Simulation summary

r²SCAN+rVV10 predicts that a Si atom (in C4H12NSi; bonded to N and 2 C, and to 2 Ta of the surface) of reacted SiMe3(NMe2) (split into C4H12NSi (on Ta), CH2 (on Ta) and H (on Ta)) on bare θ-TaN(0001), ending in Ta (surface coverage 1.12 nm⁻²) (remark: the surface is metastable, as it has a lower form; other products may be lower) has a bond length Si-N of 1.84 Å, a shortest bond length Si-C of 1.90 Å, a longest bond length Si-C of 1.91 Å, a bond length Si-Ta (to the surface) of 2.69 Å and a height above the adsorbate-free surface's top heavy atom of 2.1 Å.